Computed values

formula; space group; system; measured; theory; remark; result
Sn2ZrPb3O9; Cmm2, No. 35; -; -; DFT-PBE; -; "calculated density 8.412 g cm⁻³; nearest-neighbor distance averaged over all atoms 2.143 Å; cell parameter a 5.844 Å; lattice parameter b 17.54 Å; c lattice constant 4.215 Å; mean first-shell distance at the Sn site 2.036 Å"
molybdenum; Im-3m, No. 229; +0.8% biaxial strain in the (001) plane; unstrained Mo (bcc, Im-3m): density 10.2 g/cm³ (298 K); DFT-PBE; -; "calculated density 10.01 g cm⁻³; nearest-neighbor distance averaged over all atoms 2.745 Å; distance from molybdenum to the closest atom in its first coordination shell 2.745 Å; maximum distance from Mo to its first-shell neighbors 2.745 Å; out-of-plane strain normal to (001) -0.492 %"
rock-salt sodium chloride; -; -; density 2.2 g/cm³ (rock salt, 290 K), a = 5.64 Å (cubic); DFT-PBEsol; -; "calculated density 2.212 g cm⁻³; nearest-neighbor distance averaged over all atoms 2.799 Å; cell parameter a 5.598 Å; mean distance d_avg of the 6 nearest atoms from the Cl site 2.799 Å"
Ga2InHg3C3; P-62m, No. 189; -; -; DFT-PBEsol; -; "calculated density 9.456 g cm⁻³; nearest-neighbor distance averaged over all atoms 2.144 Å; cell parameter a 6.121 Å; c lattice constant 4.828 Å; mean distance d_avg of the 18 nearest atoms from the Hg site 3.421 Å"
PtGe2; I4/mmm; -; -; DFT (r2SCAN); -; "calculated density 11.00 g cm⁻³; nearest-neighbor distance averaged over all atoms 2.561 Å; cell parameter a 3.632 Å; c lattice constant 7.792 Å; shortest interatomic distance involving Pt 2.634 Å"
Ga2Zn3Ag3; Pmm2, No. 25; -; -; DFT (r2SCAN); -; "calculated density 8.563 g cm⁻³; nearest-neighbor distance averaged over all atoms 2.728 Å; cell parameter a 4.835 Å; lattice parameter b 5.575 Å; c lattice constant 4.742 Å; mean distance d_avg of the 12 nearest atoms from the Ga site 2.830 Å"
Ga3In2P5; R3m, No. 160; -; -; DFT (r2SCAN); -; "calculated density 4.402 g cm⁻³; nearest-neighbor distance averaged over all atoms 2.405 Å; cell parameter a 3.979 Å; c lattice constant 48.99 Å; mean distance d_avg of the 4 nearest atoms from the P site 2.443 Å"
TaSi5C6; P3m1, No. 156; -; -; DFT-PBE; -; "calculated density 4.886 g cm⁻³; nearest-neighbor distance averaged over all atoms 1.918 Å; cell parameter a 3.134 Å; c lattice constant 15.72 Å; mean distance d_avg of the 4 nearest atoms from the Ta site 2.075 Å"
NiPtSi; I-4m2, No. 119; -; -; DFT-PBEsol; -; "calculated density 11.35 g cm⁻³; nearest-neighbor distance averaged over all atoms 2.374 Å; cell parameter a 3.881 Å; mean distance d_avg of the 4 nearest atoms from the Ni site 2.374 Å"
ZnMgCd3SeTe4; C222, No. 21; -; -; DFT (r2SCAN); -; "calculated density 5.236 g cm⁻³; nearest-neighbor distance averaged over all atoms 2.699 Å; cell parameter a 6.379 Å; lattice parameter b 31.68 Å; c lattice constant 6.381 Å; mean distance d_avg of the 4 nearest atoms from the Mg site 2.786 Å"
Sn2Ir3Mn3; P4mm, No. 99; -; -; DFT-PBEsol; -; "calculated density 13.75 g cm⁻³; nearest-neighbor distance averaged over all atoms 2.660 Å; cell parameter a 3.956 Å; c lattice constant 7.555 Å; mean distance d_avg of the 12 nearest atoms from the Ir site 2.773 Å"
In2TeP; P4mm, No. 99; at 1 GPa; -; DFT-PBEsol; -; "calculated density 6.430 g cm⁻³; nearest-neighbor distance averaged over all atoms 2.749 Å; mean distance d_avg of the 2 nearest atoms from the P site 2.665 Å"
ZnBaOSe; Pm, No. 6; -; -; DFT-PBE; -; "calculated density 5.336 g cm⁻³; nearest-neighbor distance averaged over all atoms 2.270 Å; cell parameter a 7.222 Å; lattice parameter b 3.843 Å; c lattice constant 13.37 Å; β angle of the conventional unit cell 92.91 deg"
cubic cesium germanium bromide; Pm-3m, No. 221; -; -; DFT (r2SCAN); -; "calculated density 4.311 g cm⁻³; nearest-neighbor distance averaged over all atoms 3.008 Å; cell parameter a 5.556 Å; mean distance d_avg of the 6 nearest atoms from the Ge site 2.778 Å"
Sb2Sr2CaZn2O8; I4/mmm, No. 139; -; -; PBE+D3(BJ); -; "calculated density 5.551 g cm⁻³; nearest-neighbor distance averaged over all atoms 2.138 Å; cell parameter a 3.805 Å; c lattice constant 29.65 Å; mean distance d_avg of the 4 nearest atoms from the Zn site 1.906 Å"
Al3Ga3P5As; P3m1, No. 156; -; -; DFT-PBEsol; -; "calculated density 3.478 g cm⁻³; nearest-neighbor distance averaged over all atoms 2.370 Å; cell parameter a 3.872 Å; c lattice constant 19.12 Å; mean distance d_avg of the 4 nearest atoms from the Ga site 2.378 Å"
RuNbN2; Pmm2; -; -; DFT-PBEsol; -; "calculated density 8.805 g cm⁻³; nearest-neighbor distance averaged over all atoms 2.123 Å; cell parameter a 2.824 Å; lattice parameter b 2.885 Å; c lattice constant 5.139 Å; mean distance d_avg of the 6 nearest atoms from the Ru site 2.260 Å"
GaPtOsMn; F-43m, No. 216; -; -; DFT-PBE; not the ground state; "calculated density 14.78 g cm⁻³; nearest-neighbor distance averaged over all atoms 2.650 Å; cell parameter a 6.119 Å; mean distance d_avg of the 8 nearest atoms from the Os site 2.650 Å"
BAlAsSb; P3m1, No. 156; at 4 GPa; -; DFT-PBEsol; -; "calculated density 4.979 g cm⁻³; nearest-neighbor distance averaged over all atoms 2.281 Å; mean distance d_avg of the 4 nearest atoms from the B site 2.251 Å"
Zr2HfS6; Immm, No. 71; -; -; DFT-PBEsol; -; "calculated density 5.204 g cm⁻³; nearest-neighbor distance averaged over all atoms 2.661 Å; cell parameter a 4.376 Å; lattice parameter b 6.174 Å; c lattice constant 13.07 Å; mean distance d_avg of the 4 nearest atoms from the S site 2.674 Å"
V3NbSi4; Pmmm, No. 47; -; -; DFT (r2SCAN); -; "calculated density 5.512 g cm⁻³; nearest-neighbor distance averaged over all atoms 2.520 Å; cell parameter a 3.390 Å; lattice parameter b 3.728 Å; c lattice constant 8.535 Å; mean distance d_avg of the 12 nearest atoms from the V site 2.675 Å"
tantalum carbide; P3m1, No. 156; -; TaC (cubic, Fm-3m): density 14.5 g/cm³ (293 K); rVV10; -; "calculated density 12.54 g cm⁻³; nearest-neighbor distance averaged over all atoms 2.008 Å; cell parameter a 3.049 Å; c lattice constant 9.521 Å; mean first-shell distance at the Ta site 2.131 Å"
SnMg2SiAs4; C2, No. 5; -; -; DFT-PBE; -; "calculated density 3.916 g cm⁻³; nearest-neighbor distance averaged over all atoms 2.491 Å; cell parameter a 13.00 Å; lattice parameter b 6.055 Å; c lattice constant 12.05 Å; β angle of the conventional unit cell 117.7 deg"
Y2Sc5N7; C2/m, No. 12; -; -; DFT-PBEsol; -; "calculated density 4.907 g cm⁻³; nearest-neighbor distance averaged over all atoms 2.241 Å; cell parameter a 10.76 Å; lattice parameter b 3.242 Å; c lattice constant 9.761 Å; β angle of the conventional unit cell 95.79 deg"